We ran r²SCAN+rVV10 on the reaction Mo(CO)2(NO)* + H2 → MoH(CO)2(NO)* + H* (with that H on an atom that held the fragment) on amorphous TiO2 with 4.1 OH per nm², carrying the product of O-H* + Mo(MeCp)(CO)2(NO) → O-Mo(CO)2(NO)* + MeCpH (surface cell area 1.46 nm²) (remark: one patch of a glass that a learned potential made) and found that its d_H-O (new bond, product state) is 0.96 Å and its d_Mo-H (new bond, product state) is 1.90 Å.
We ran r²SCAN+rVV10 on the reaction Ru(EtCp)* + H2 → RuH(EtCp)* + H* (with that H on an atom that held the fragment) on a-Ta2O5 (4.7 OH/nm²) bearing O-Ru(EtCp)* formed by O-H* + Ru(EtCp)(dmpd) → O-Ru(EtCp)* + Hdmpd (surface cell area 1.27 nm²) (remark: one patch of a glass that a learned potential made; the precursor's own reaction is doubtful; the slab has a lower form) and found that its d_H-O (new bond, product state) is 0.98 Å and its d_Ru-H (new bond, product state) is 1.63 Å.